With LAK on r²SCAN geometries, we obtain for zinc-blende SiC (3C, F-43m) containing 7.6×10²⁰ Be atoms/cm³ in place of 1.56% of the Si atoms (periodic array of neutral dopants, at the undoped r2SCAN lattice, site symmetry 3m, no spin-orbit coupling) (remark: the same calculation in HSE06 missed its lab check; another form is close in energy, and other methods may prefer it; the mass is rough, as the band is strongly mixed) an optical effective mass of holes m*_opt of 0.816 m0 and an unscreened plasma frequency of 1.13 eV.

With r2SCAN meta-GGA, we obtain for heavily doped BP (F-43m) with 1.56% substitution of P by Ge ([Ge] = 6.7×10²⁰ cm⁻³) (periodic array of neutral dopants, at the undoped r2SCAN lattice, no spin-orbit coupling) (remark: the same calculation in HSE06 missed its lab check) an optical effective mass of holes m*_opt of 0.419 m0 and an unscreened plasma frequency of 1.48 eV.